r²SCAN molecular dynamics run on (2×1)-reconstructed Si(100) surface with one H per dimer atom, to which 1.7 HCl per nm² are then added, recoil ejection of SiH2 from the surface, kick along the outward normal to the group SiH2 as a whole, which has 2 Si-Si bonds to the surface and whose Si lies 1.82 Å below the highest atom, 1.18 nm² cell at 0 K, one trajectory after a recoil of 6.457 eV finished: Δz(SiH2, t = 206.84 fs) = 3.50 Å, Δz(SiH2, t = 284.62 fs) = 4.00 Å